Computed values

Ga3PAs2 in Cm by GLLB-SC → electron band mass 0.06 mₑ
HgSnCO in R3m, +1.8% [1-100]/[0001] shear strain by PBE → mean distance to the closest neighbouring atom 2.109 Å, shortest Hg–X distance (X in the first shell) 2.184 Å
MnBO3 in R-3 by MACE-MPA-0 (machine-learned potential) → G_VRH 63.84 GPa, VRH-averaged elastic modulus E 164.7 GPa
Sc2Al3GaN6 in P4mm by SevenNet-0 (machine-learned potential) → elastic tensor component C44 166.6 GPa